Simulation summary

## isolated neutral Ti–Hf atom pair, zero of energy at infinitely separated atoms, lowest electronic state obtained
scalar-relativistic MP2 results
remark: not checked against measurements; lacks spin-orbit coupling, which matters here; far from CCSD(T), as second order isn't enough
interaction energy ΔE_int at 1.3 Å: 27.13 eV
interaction energy ΔE_int at 1.4 Å: 14.82 eV
interaction energy ΔE_int at 1.5 Å: 7.224 eV
interaction energy ΔE_int at 1.6 Å: 2.575 eV

## loss of H⁺ and H2O from [Sn(H2O)5]²⁺ to give [Sn(OH)(H2O)3]⁺ in aqueous solution
DLPNO-CCSD(T)/CBS//B3LYP-D4 plus ωB97M-V/SMD solvation with no outer waters and a literature proton hydration energy results
remark: the same calculation in ωB97M-V/SMD missed its lab check; the method's mean absolute error on like measurements is 4.4 log units
dissociation constant (pKa, 25 °C): -2.4

## cyclo[C(CH2CH3)(SiI3)CHCHCHCH]* + * → cyclo[C(CH2CH3)(SiI2)CHCHCHCH]* + I* on NiSi(111) (Ni/Si-terminated)
r²SCAN+rVV10//rev-vdW-DF2 results
remark: the same calculation in rev-vdW-DF2 missed its lab check; the barrier may be too low, as DFT didn't follow the whole path
barrier height from the adsorbed reactant to the transition state: 0.73 eV
transition-state energy referenced to the vapor-phase reactant: -1.42 eV

## CsCl-type CaCd
PBEsol + Boltzmann transport with electron-phonon scattering results
remark: the same calculation in r2SCAN missed its lab check
phonon-limited electrical resistivity at 295 K: 10.8 μΩ-cm
phonon-limited electron mean free path at 295 K, calculated as ρλ divided by the phonon-limited resistivity: 9.84 nm